H interstitial in an amorphous Ga-Zn mixed oxide (Ga:Zn = 1:1 by moles of metal), number of atoms: 162, sample index: 1 by r2SCAN + transition-state theory (remark: a learned potential made the glass; the activation energy is too high, to judge by measurements) → activation energy of the defect's diffusivity (charge +1, 100 to 400 °C) 1.17 eV, log10 of the diffusivity's Arrhenius prefactor in cm²/s (charge +1, 100 to 400 °C) -0.9
H_i in a-In-Ga-Zn-O (In:Ga:Zn = 1:3:6), number of atoms: 154, sample index: 7 by HISS + transition-state theory with r2SCAN prefactors (remark: a learned potential made the glass; the activation energy is too high, to judge by measurements) → activation energy of the defect's diffusivity (charge +1, 100 to 400 °C) 1.21 eV, log10 of the diffusivity's Arrhenius prefactor in cm²/s (charge +1, 100 to 400 °C) -1.5